Computed values

Calculations on Sr2CaNi9 in R-3m with r2SCAN yield a 4d-projected local density of states at the Fermi level per eV per strontium atom of 0.23, a 3d-projected local density of states at the Fermi level per eV per calcium atom of 0.12 and a 3d-projected local density of states at the Fermi level per eV per nickel atom of 0.74.

Calculations on Co4InGe6 in I-42m with r2SCAN yield a 3d-projected local density of states at the Fermi level per eV per cobalt atom of 0.79, a 5s-projected local density of states at the Fermi level per eV per indium atom of 0.10, a 5p-projected local density of states at the Fermi level per eV per indium atom of 0.19, a 4s-projected local density of states at the Fermi level per eV per germanium atom of 0.047 and a 4p-projected local density of states at the Fermi level per eV per germanium atom of 0.20.

Calculations on Rb4RhAsCl12 in P4/mmm with r2SCAN+rVV10 yield a 4d-projected local density of states at the Fermi level per eV per rhodium atom of 1.46, a 4s-projected local density of states at the Fermi level per eV per arsenic atom of 0.65, a 4p-projected local density of states at the Fermi level per eV per arsenic atom of 0.003 and a 3p-projected local density of states at the Fermi level per eV per chlorine atom of 0.23.

Calculations on Y2NiSi in Amm2 with r2SCAN yield a 4d-projected local density of states at the Fermi level per eV per yttrium atom of 0.69, a 3d-projected local density of states at the Fermi level per eV per nickel atom of 0.51 and a 3p-projected local density of states at the Fermi level per eV per silicon atom of 0.54.

With r2SCAN, we obtain for SrRh2As2 in P4/nmm a 4d-projected local density of states at the Fermi level per eV per strontium atom of 0.33, a 4d-projected local density of states at the Fermi level per eV per rhodium atom of 0.63, a 4s-projected local density of states at the Fermi level per eV per arsenic atom of 0.054 and a 4p-projected local density of states at the Fermi level per eV per arsenic atom of 0.36.

With r2SCAN, we obtain for Ti3ZnO in Cmcm a 3d-projected local density of states at the Fermi level per eV per titanium atom of 0.92, a 3d-projected local density of states at the Fermi level per eV per zinc atom of 0.030 and a 2p-projected local density of states at the Fermi level per eV per oxygen atom of 0.030.

Calculations on SrCa2MgAg4 in R-3m with r2SCAN yield a 4d-projected local density of states at the Fermi level per eV per strontium atom of 0.85, a 3d-projected local density of states at the Fermi level per eV per calcium atom of 0.62 and a 4d-projected local density of states at the Fermi level per eV per silver atom of 0.027.

With r2SCAN, we obtain for SrAuAl in P6_3/mmc a 4d-projected local density of states at the Fermi level per eV per strontium atom of 0.49, a 5d-projected local density of states at the Fermi level per eV per gold atom of 0.095 and a 3p-projected local density of states at the Fermi level per eV per aluminum atom of 1.08.

With r2SCAN, we obtain for Zr2Zn3Sn in Fmmm a 4d-projected local density of states at the Fermi level per eV per zirconium atom of 0.82, a 3d-projected local density of states at the Fermi level per eV per zinc atom of 0.012, a 5s-projected local density of states at the Fermi level per eV per tin atom of 0.007 and a 5p-projected local density of states at the Fermi level per eV per tin atom of 0.051.

Calculations on YRh2Zn3 in Cmcm with r2SCAN yield a 4d-projected local density of states at the Fermi level per eV per yttrium atom of 0.82, a 4d-projected local density of states at the Fermi level per eV per rhodium atom of 0.34 and a 3d-projected local density of states at the Fermi level per eV per zinc atom of 0.012.

Calculations on LaMg2PtIn in I4mm with r2SCAN yield a 5d-projected local density of states at the Fermi level per eV per lanthanum atom of 0.75, a 4f-projected local density of states at the Fermi level per eV per lanthanum atom of 0.10, a 5d-projected local density of states at the Fermi level per eV per platinum atom of 0.16, a 5s-projected local density of states at the Fermi level per eV per indium atom of 0.041 and a 5p-projected local density of states at the Fermi level per eV per indium atom of 0.76.

With r2SCAN, we obtain for V5W5Cr2 in C2/m a 3d-projected local density of states at the Fermi level per eV per vanadium atom of 0.75, a 5d-projected local density of states at the Fermi level per eV per tungsten atom of 0.30 and a 3d-projected local density of states at the Fermi level per eV per chromium atom of 0.53.

With r2SCAN, we obtain for ScZr2Pd2 in P4/mbm a 3d-projected local density of states at the Fermi level per eV per scandium atom of 1.03, a 4d-projected local density of states at the Fermi level per eV per zirconium atom of 1.18 and a 4d-projected local density of states at the Fermi level per eV per palladium atom of 0.17.

With r2SCAN, we obtain for YZr8 in I4/mmm a 4d-projected local density of states at the Fermi level per eV per yttrium atom of 1.33 and a 4d-projected local density of states at the Fermi level per eV per zirconium atom of 1.36.

With r2SCAN, we obtain for MnZn in P4/nmm a 3d-projected local density of states at the Fermi level per eV per manganese atom of 0.46 and a 3d-projected local density of states at the Fermi level per eV per zinc atom of 0.008.

With r2SCAN, we obtain for Mg16Al13 in R3m a 3p-projected local density of states at the Fermi level per eV per aluminum atom of 0.30.

With r2SCAN, we obtain for Sr4Pd2Zn in Cm a 4d-projected local density of states at the Fermi level per eV per strontium atom of 0.48, a 4d-projected local density of states at the Fermi level per eV per palladium atom of 0.070 and a 3d-projected local density of states at the Fermi level per eV per zinc atom of 0.004.

With r2SCAN, we obtain for Hf2TiAg in P4/mmm a 5d-projected local density of states at the Fermi level per eV per hafnium atom of 0.94, a 3d-projected local density of states at the Fermi level per eV per titanium atom of 0.67 and a 4d-projected local density of states at the Fermi level per eV per silver atom of 0.039.

With r2SCAN, we obtain for Ce2WN4 in I4/mmm a 5d-projected local density of states at the Fermi level per eV per cerium atom of 0.077, a 4f-projected local density of states at the Fermi level per eV per cerium atom of 1.51, a 5d-projected local density of states at the Fermi level per eV per tungsten atom of 0.33 and a 2p-projected local density of states at the Fermi level per eV per nitrogen atom of 0.068.

Calculations on Sr3Rh6Bi5 in Pmmn with r2SCAN yield a 4d-projected local density of states at the Fermi level per eV per strontium atom of 0.33, a 4d-projected local density of states at the Fermi level per eV per rhodium atom of 0.83, a 6s-projected local density of states at the Fermi level per eV per bismuth atom of 0.027 and a 6p-projected local density of states at the Fermi level per eV per bismuth atom of 0.45.

Calculations on Mg4Ag3Ga4 in C2/m with r2SCAN yield a 4d-projected local density of states at the Fermi level per eV per silver atom of 0.049, a 4s-projected local density of states at the Fermi level per eV per gallium atom of 0.073 and a 4p-projected local density of states at the Fermi level per eV per gallium atom of 0.42.

With r2SCAN, we obtain for PdAu6Al in Amm2 a 4d-projected local density of states at the Fermi level per eV per palladium atom of 0.27, a 5d-projected local density of states at the Fermi level per eV per gold atom of 0.092 and a 3p-projected local density of states at the Fermi level per eV per aluminum atom of 0.45.

With r2SCAN, we obtain for Ti8Se3 in C2/m a 3d-projected local density of states at the Fermi level per eV per titanium atom of 0.82 and a 4p-projected local density of states at the Fermi level per eV per selenium atom of 0.041.

With r2SCAN+rVV10, we obtain for La3SbP in Pnma a 5d-projected local density of states at the Fermi level per eV per lanthanum atom of 0.68, a 4f-projected local density of states at the Fermi level per eV per lanthanum atom of 0.071, a 5s-projected local density of states at the Fermi level per eV per antimony atom of 0.005, a 5p-projected local density of states at the Fermi level per eV per antimony atom of 0.059 and a 3p-projected local density of states at the Fermi level per eV per phosphorus atom of 0.068.

Calculations on K3Pu2ZrSe6 in C2/m with r2SCAN+rVV10 yield a 6d-projected local density of states at the Fermi level per eV per plutonium atom of 0.19, a 5f-projected local density of states at the Fermi level per eV per plutonium atom of 1.76, a 4d-projected local density of states at the Fermi level per eV per zirconium atom of 1.21 and a 4p-projected local density of states at the Fermi level per eV per selenium atom of 0.041.

With r2SCAN, we obtain for La2Pd4GaSn3 in P-4m2 a 5p-projected local density of states at the Fermi level per eV per tin atom of 0.54.

Calculations on CrNi5Ir2 in Pbam with r2SCAN yield a 3d-projected local density of states at the Fermi level per eV per chromium atom of 1.01, a 3d-projected local density of states at the Fermi level per eV per nickel atom of 1.03 and a 5d-projected local density of states at the Fermi level per eV per iridium atom of 0.93.

With r2SCAN, we obtain for Y2RhPtAl4 in Amm2 a 4d-projected local density of states at the Fermi level per eV per yttrium atom of 0.88, a 4d-projected local density of states at the Fermi level per eV per rhodium atom of 0.36, a 5d-projected local density of states at the Fermi level per eV per platinum atom of 0.17 and a 3p-projected local density of states at the Fermi level per eV per aluminum atom of 0.42.

With r2SCAN+rVV10, we obtain for AgCuAs2Se4 in Fmm2 a 4d-projected local density of states at the Fermi level per eV per silver atom of 0.11, a 3d-projected local density of states at the Fermi level per eV per copper atom of 0.16, a 4s-projected local density of states at the Fermi level per eV per arsenic atom of 0.019, a 4p-projected local density of states at the Fermi level per eV per arsenic atom of 0.19 and a 4p-projected local density of states at the Fermi level per eV per selenium atom of 0.18.

With r2SCAN, we obtain for Ni2RhPt in P4/mmm a 3d-projected local density of states at the Fermi level per eV per nickel atom of 1.32, a 4d-projected local density of states at the Fermi level per eV per rhodium atom of 0.71 and a 5d-projected local density of states at the Fermi level per eV per platinum atom of 0.67.

Calculations on LiCoGe in P4/nmm with r2SCAN yield a 3d-projected local density of states at the Fermi level per eV per cobalt atom of 0.49, a 4s-projected local density of states at the Fermi level per eV per germanium atom of 0.025 and a 4p-projected local density of states at the Fermi level per eV per germanium atom of 0.27.

With r2SCAN, we obtain for YbRh2Ge2 in I4/mmm a 5d-projected local density of states at the Fermi level per eV per ytterbium atom of 0.29, a 4f-projected local density of states at the Fermi level per eV per ytterbium atom of 1.00, a 4d-projected local density of states at the Fermi level per eV per rhodium atom of 0.30, a 4s-projected local density of states at the Fermi level per eV per germanium atom of 0.026 and a 4p-projected local density of states at the Fermi level per eV per germanium atom of 0.19.